First-principles data

According to MACE-MPA-0 (machine-learned potential), ScRu2P2 (space group I4/mmm) has an elastic stiffness coefficient c44 of 34.27 GPa, a Poisson's ratio from the Hill-averaged bulk and shear moduli of 0.339, a longitudinal sound speed in the polycrystalline material of 6.016 km s⁻¹, a vt (polycrystal) of 2.967 km s⁻¹ and an elastic-constant Debye temperature TD of 402.6 K. According to HSE06, dipotassium telluride (space group Fm3̄m) (+4.5% uniaxial strain parallel to [001]) has a theoretical min. direct gap of 2.865 eV, a strain-induced change in total energy of 5.445 meV atom⁻¹ and an applied uniaxial stress (σ > 0 for tension) of 0.879 GPa. At the optB88-vdW level, ScInGa2N4 (space group P2/m) (+3% uniaxial strain along [001], other dimensions held) shows a theoretical band-gap energy of 0.6 eV. At the PBEsol level, Ba2Co3S5 (space group Cmmm) (remark: not the ground state; doubtful: it relaxed to a cell whose proportions differ from the given one's by over 8%) shows a V/N of 22 Å^3/atom. According to PBEsol, LaPtGe₃ (space group I4mm) (-1.5% uniaxial strain parallel to [001]) has a N(E) within ~0.2 eV of EF of 0.284 states/eV per atom, a strain-induced change in total energy of 1.632 meV atom⁻¹ and an applied uniaxial stress (σ > 0 for tension) of -1.789 GPa. At the PBEsol level, CuRhAl2 (space group P4/mmm) shows a V/N of 13 Å^3/atom. According to r2SCAN, Na₅Al₂ (space group R3̄m) has an ab-plane electron-phonon resistivity at 300 K of 54.95 uOhm cm, a c-axis electron-phonon resistivity at 300 K of 42.98 uOhm cm, an electron-phonon coupling strength λ of 0.519 and an electronic mean free path ℓ at 300 K of 5.041 nm. At the HSE06 level, FeSbAs (space group Pmn21) shows a theoretical min. direct gap of 1.512 eV. According to PET-MAD-S 1.6+D3(BJ) (machine-learned potential), KSnAlF₆ (space group P1) (remark: doubtful) has a V/N of 14 Å^3/atom. According to r2SCAN, Rh₃Ag (space group Cmmm) has a ΔEf of 0.2 eV atom⁻¹. At the PET-OMat-S+D3(BJ) (machine-learned potential) level, CaMg₂NAs (space group P4/mmm) shows a bulk modulus B0 of 80 GPa. At the rev-vdW-DF2 level, PdNiAuIn (space group Pmmm) (-3% biaxial strain in the (001) plane) shows a N(E) within ~0.2 eV of EF of 0.292 states/eV per atom, a strain-induced change in total energy of 20.80 meV atom⁻¹ and an average in-plane normal stress (+ tensile, − compressive) of -7.475 GPa.